First-principles data

We ran rev-vdW-DF2 on SiH2Cl adsorbed on Ru/Si-terminated CsCl-type RuSi(110) precovered with 2.1 tmm per nm² (0.97 nm² cell, tmm: trimethylenemethane) and found that its q_Bader(ads) is -0.03 e, its Δφ on adsorption is 0.31 eV and its highest harmonic wavenumber of the adsorbate is 2109 cm^-1.
When adsorbed H2 on the aluminum-terminated (110) surface of Al3Ta already bearing 3.6 N(CH3)2 per square nanometer (supercell area of 1.4 nm²) is calculated with rev-vdW-DF2, the q_Bader(ads) is -0.02 e, the Δφ on adsorption is -0.01 eV and the highest harmonic wavenumber of the adsorbate is 4231 cm^-1.
We ran rev-vdW-DF2 on HCOOH adsorbed on C6H6-precovered Mo(321) with 1.2 C6H6 per nm² (supercell area of 1.67 nm²) and found that its q_Bader(ads) is -0.84 e, its Δφ on adsorption is 0.07 eV and its highest harmonic wavenumber of the adsorbate is 3352 cm^-1.
We ran rev-vdW-DF2 on CH3O adsorbed on Ru(10-15) precovered with 1.8 PhEt per nm² (1.69 nm² cell, PhEt: ethylbenzene) and found that its q_Bader(ads) is -0.52 e, its Δφ on adsorption is -0.10 eV and its highest harmonic wavenumber of the adsorbate is 2956 cm^-1.
When Sn(NMe2)4 adsorbed on bare hexagonal La2O3(0001) (non-dissociative adsorption, θ = 0.83 nm⁻²) is calculated with r2SCAN+rVV10, the total Bader charge summed over the adsorbate atoms, net of nuclear charge is -0.09 e and the vacuum level shift ΔE_vac due to adsorption is -0.18 eV.
We ran r2SCAN+rVV10 on O2 adsorbed on GaAs(110) with one OH on each top Ga and one H on each top As (non-dissociative adsorption, θ = 0.74 nm⁻²) (remark: the surface is metastable, as it has a lower form; a bond of the surface opens) and found that its total Bader charge summed over the adsorbate atoms, net of nuclear charge is -1.35 e, its vacuum level shift ΔE_vac due to adsorption is -0.06 eV and its unsigned net spin moment of the adsorbate by Hirshfeld population analysis is 0.00 Bohr magnetons.
When single I atom on the Rh(111) surface bearing 2.5 MeC(NMe)2 per nm² (1.57 nm² cell, Me-amd: N,N'-dimethylacetamidinate) is calculated with rev-vdW-DF2, the q_Bader(ads) is -0.16 e, the Δφ on adsorption is 0.04 eV and the highest harmonic wavenumber of the adsorbate is 110 cm^-1.
When SiHCl2 on Si-terminated tetragonal MoSi2(112) with 5.6 preadsorbed I atoms per nm² (supercell area of 1.24 nm²) is calculated with rev-vdW-DF2 (remark: the surface itself rearranges; the layer rearranges into a higher form than its reference, and a lower one may exist; the search may have missed a lower arrangement of the layer), the q_Bader(ads) is -0.16 e, the Δφ on adsorption is -0.07 eV and the highest harmonic wavenumber of the adsorbate is 2175 cm^-1.
When Ni(CH2CHCH)Cp adsorbed on Al-terminated NiAl(100) is calculated with rev-vdW-DF2, the q_Bader(ads) is -3.86 e, the adsorbate-induced work function change, one adsorbate per 1.0 nm² is -0.39 eV and the highest harmonic wavenumber of the adsorbate is 3074 cm^-1.
When SiH3CH3 adsorbed at 0.7 iPr-DAD nm⁻² precoverage on the Si-terminated CoSi2(111) surface (1.49 nm² cell, iPr-dad: 1,4-diisopropyl-1,4-diazabutadiene) is calculated with rev-vdW-DF2, the q_Bader(ads) is -0.04 e, the Δφ on adsorption is 0.06 eV and the highest harmonic wavenumber of the adsorbate is 3017 cm^-1.
When Br/m-HfO2(-111) (bare surface) (surface concentration 0.76E14 cm-2) is calculated with r2SCAN+rVV10, the total Bader charge summed over the adsorbate atoms, net of nuclear charge is -0.33 e, the vacuum level shift ΔE_vac due to adsorption is 0.06 eV and the unsigned net spin moment of the adsorbate by Hirshfeld population analysis is 0.47 Bohr magnetons.
When Al(CH3)2Cl2* on Al/Ru-terminated RuAl(110) is calculated with rev-vdW-DF2 (remark: a bond is so stretched that an adsorbate may be little more than its pieces; some starts fell apart, so it may be short-lived), the q_Bader(ads) is -0.53 e, the adsorbate-induced work function change, one adsorbate per 1.01 nm² is -0.08 eV and the highest harmonic wavenumber of the adsorbate is 3019 cm^-1.
When MeOH adsorbed on bare tetragonal SrTiO3(001), TiO2-ended (non-dissociative adsorption, θ = 0.83 nm⁻²) is calculated with r2SCAN+rVV10 (remark: the real surface's reconstruction is left out), the total Bader charge summed over the adsorbate atoms, net of nuclear charge is 0.05 e and the vacuum level shift ΔE_vac due to adsorption is -0.49 eV.
When the CH2CH2OH adsorbate on Ir(111) with an existing adlayer of 1.9 C5H4Me per nm² (supercell area of 1.61 nm²) is calculated with rev-vdW-DF2, the q_Bader(ads) is -0.15 e, the Δφ on adsorption is -0.26 eV and the highest harmonic wavenumber of the adsorbate is 3424 cm^-1.
We ran rev-vdW-DF2 on adsorbed cyclo[CH2CHCHCHCHCH] on TiSi2(131) in the C54 structure with Si/Ti termination (lattice axes ordered a < b < c) and found that its q_Bader(ads) is -1.22 e, its adsorbate-induced work function change, one adsorbate per 1.11 nm² is -0.31 eV and its highest harmonic wavenumber of the adsorbate is 3090 cm^-1.
When AlH(CH3) on Al/Ir-terminated IrAl(110) with 3.9 preadsorbed Al atoms/nm² (supercell area of 1.02 nm²) is calculated with rev-vdW-DF2 (remark: an adsorbed state may be short-lived), the q_Bader(ads) is 0.48 e, the Δφ on adsorption is 0.15 eV and the highest harmonic wavenumber of the adsorbate is 3004 cm^-1.
When C adatom on Al/Co-terminated CoAl(110) pre-dosed with Al at 14.3 nm⁻² (supercell area of 0.91 nm²) is calculated with rev-vdW-DF2 (remark: the surface itself rearranges), the q_Bader(ads) is -2.84 e, the Δφ on adsorption is 0.03 eV and the highest harmonic wavenumber of the adsorbate is 812 cm^-1.
When W(NtBu)2(NMe2)2 adsorbed on bare rutile TiO2(110) (non-dissociative adsorption, θ = 0.65 nm⁻²) is calculated with r2SCAN+rVV10 (remark: partly dissociated, with a bond stretched by over 18%; at best metastable, as a reacted form is lower in r2SCAN+rVV10), the total Bader charge summed over the adsorbate atoms, net of nuclear charge is 0.29 e and the vacuum level shift ΔE_vac due to adsorption is -0.92 eV.
When I2 adsorbed on Si-terminated MnP-type RhSi(011) (axes b < a < c) precovered with 17.7 F per nm² (1.58 nm² cell) is calculated with rev-vdW-DF2 (remark: the surface itself rearranges; an adsorbed state may be short-lived; only a state on top of the layer, and a chemisorbed one may have been missed; the layer has a lower arrangement that the search missed; may include a further rebuilding of the surface), the q_Bader(ads) is 0.26 e, the Δφ on adsorption is -0.47 eV and the highest harmonic wavenumber of the adsorbate is 214 cm^-1.
When Rh(C2H4)2 on Al/Rh-terminated RhAl(110) with 11.9 preadsorbed Al atoms/nm² (supercell area of 1.01 nm²) is calculated with rev-vdW-DF2, the q_Bader(ads) is -2.20 e, the Δφ on adsorption is -0.41 eV and the highest harmonic wavenumber of the adsorbate is 3123 cm^-1.
We ran rev-vdW-DF2 on SiCl4 adsorbed on Si-terminated PtSi(011) (axes b < a < c) precovered with 3.8 PF3 per nm² (1.58 nm² cell) (remark: the layer has a lower arrangement that the search missed) and found that its q_Bader(ads) is 0.01 e, its Δφ on adsorption is -0.06 eV and its highest harmonic wavenumber of the adsorbate is 593 cm^-1.
We ran rev-vdW-DF2 on CH2NH2 at Al-terminated ZrAl3(110) (D0₂₃ phase) and found that its q_Bader(ads) is -0.80 e, its adsorbate-induced work function change, one adsorbate per 1.47 nm² is -0.51 eV and its highest harmonic wavenumber of the adsorbate is 3369 cm^-1.
When RuCp2 adsorbed on GaN(10-10), with one NH2 on each top Ga and one H on each top N (non-dissociative adsorption, θ = 1.01 nm⁻²) is calculated with r2SCAN+rVV10, the total Bader charge summed over the adsorbate atoms, net of nuclear charge is -0.01 e and the vacuum level shift ΔE_vac due to adsorption is -0.15 eV.
When HCOOH adsorbed on fluorinated bixbyite In2O3(111) with 3.4 bridging F per nm² (non-dissociative adsorption, θ = 0.56 nm⁻²) is calculated with r2SCAN+rVV10 (remark: at best metastable, as a reacted form is lower in r2SCAN+rVV10; a bond of the surface opens), the total Bader charge summed over the adsorbate atoms, net of nuclear charge is 0.02 e and the vacuum level shift ΔE_vac due to adsorption is -0.23 eV.
We ran r2SCAN+rVV10 on EtSH adsorbed on zinc-blende ZnS(110), with one H2S for each top Zn, a third of them split into SH and H (non-dissociative adsorption, θ = 0.82 nm⁻²) (remark: at best metastable, as a reacted form is lower in r2SCAN+rVV10) and found that its total Bader charge summed over the adsorbate atoms, net of nuclear charge is 0.01 e and its vacuum level shift ΔE_vac due to adsorption is -0.37 eV.
When Cu(CH3C(CH2)CH3) adsorbed on Al/Cu-terminated θ-CuAl2(101) is calculated with rev-vdW-DF2, the q_Bader(ads) is -0.58 e, the adsorbate-induced work function change, one adsorbate per 1.41 nm² is -0.64 eV and the highest harmonic wavenumber of the adsorbate is 3121 cm^-1.
When SiH2I on Si-terminated NiSi2(111) with 15.6 Ni atoms per nm² preadsorbed (supercell area of 1.15 nm²) is calculated with rev-vdW-DF2, the q_Bader(ads) is 0.09 e, the Δφ on adsorption is -0.16 eV and the highest harmonic wavenumber of the adsorbate is 1514 cm^-1.
When NiCl adsorbed on Ni/Si-terminated NiSi(111) precovered with 2.6 H per nm² (1.16 nm² cell) is calculated with rev-vdW-DF2 (remark: the layer rearranges into a higher form than its reference, and a lower one may exist), the q_Bader(ads) is -0.80 e, the Δφ on adsorption is 0.06 eV and the highest harmonic wavenumber of the adsorbate is 288 cm^-1.
We ran rev-vdW-DF2 on SiCl4 adsorbate on the Si-terminated (011) surface of IrSi (axis setting b < a < c) precovered with 7.6 Cl atoms per nm² (supercell area of 1.57 nm²) and found that its q_Bader(ads) is 0.01 e, its Δφ on adsorption is -0.02 eV and its highest harmonic wavenumber of the adsorbate is 592 cm^-1.
When SiHCl2 adsorbed on Si-terminated Mo3Si(110) precovered with 17.7 Mo per nm² (1.35 nm² cell) is calculated with rev-vdW-DF2 (remark: an adsorbed state may be short-lived), the q_Bader(ads) is -0.57 e, the Δφ on adsorption is 0.04 eV and the highest harmonic wavenumber of the adsorbate is 2088 cm^-1.